Simulation summary

CaCuF4 in I4/mcm / r2SCAN+U / K_0 88 GPa
Ba2Sb2O7 in #74 / r2SCAN / net spin moment 0.0 μB per atom